Simulation summary

crystal & symmetry & method & remark & top zone-centre optical mode [cm-1] \\
\hline
V5Ir & Cmmm, orthorhombic & GGA-PBEsol & without LO-TO splitting & 313 \\
Ag2SnS2Te & Cmc2_1, orthorhombic & GGA-PBEsol & without LO-TO splitting & 340 \\
CsInBr3 & P-1, triclinic & PET-OMAD-S (machine-learned potential) & without LO-TO splitting & 222 \\
Ni2GaSi & P4/mmm & GGA-PBEsol & without LO-TO splitting & 340 \\
Al4PAs2Sb & I-42m, tetragonal & GGA-PBEsol & without LO-TO splitting & 408 \\
TaMo2N3 & P-31m, trigonal & PET-MAD-S 1.6 (machine-learned potential) & without LO-TO splitting & 530 \\
Na2TlAs & P2_1/m, monoclinic & PET-OMat-S (machine-learned potential) & without LO-TO splitting & 180 \\
Mn4CuS8 & F-43m, cubic & PET-OMat-S (machine-learned potential) & not the ground state; without LO-TO splitting & 378 \\
HfPtPd2 & I4/mmm, tetragonal & GGA-PBEsol & without LO-TO splitting & 189 \\
EuZnSbF & P4/nmm, tetragonal & GGA-PBEsol & without LO-TO splitting & 245 \\
ScHf2NiCu2Al3 & Amm2, orthorhombic & MACE-MPA-0 (machine-learned potential) & without LO-TO splitting & 319 \\
PdNi4 & I4/m, tetragonal & EAM (force field) & without LO-TO splitting & 265 \\